First-principles data

formula	symmetry	system	functional	remark	3D migration energy barrier Em without zero-point correction [eV]	3D diffusion barrier with r2SCAN zero-point correction [eV]
Ni3Al	Pm-3m	Br_i diffusion, Br kicks out Ni and takes its lattice site en route	PBEsol on rescaled r²SCAN geometries	not checked against measurements; run without spin, though r2SCAN would give the crystal moments; the small cell strains the interstitial, raising its energy; the small cell strains the saddle, raising its energy	0.96	0.94